DFT results

Compound & System & Theory & Result \\
\hline
isolated system of one neutral palladium atom and one neutral mercury atom & lowest-energy state found, separate α and β spatial orbitals & scalar-relativistic r2SCAN & ⟨S²⟩ value at R = 0.4 Å 2.01; ⟨S²⟩ value at R = 0.45 Å 2.00; ⟨S²⟩ value at R = 0.5 Å 1.00; ⟨S²⟩ value at R = 0.6 Å 0.00; ⟨S²⟩ value at R = 0.7 Å 0.00; ⟨S²⟩ value at R = 0.8 Å 0.00 \\
isolated system of one neutral bromine atom and one neutral tellurium atom & lowest-energy state found, separate α and β spatial orbitals & scalar-relativistic r2SCAN & ⟨S²⟩ value at R = 2.2 Å 0.76; ⟨S²⟩ value at R = 2.4 Å 0.76 \\